DFT results

When Cd on Ga's site next to Si on Ga's site in wurtzite GaN [P63mc] (charge +1, spin 1/2, about C1 symmetry, nucleus: N with 3 Ga at 1.95 Å and 1 Cd at 2.27 Å, with the most spin) is calculated with HSE06, the PAW-sphere p spin population of the atom is 0.390 electrons.